{"formula": "LiIrS₂", "sg": "R-3m", "xc": "BEEF-vdW", "remark": "doubtful: the result may have an error that comes from the set-up or the analysis", "lowest optical-branch frequency at the BZ center (negative for an imaginary mode) [cm⁻¹]": 219.1}
{"formula": "BeHg₃S₄", "sg": "I-42m", "xc": "HSE06", "computed minimum direct band gap [eV]": 1.386}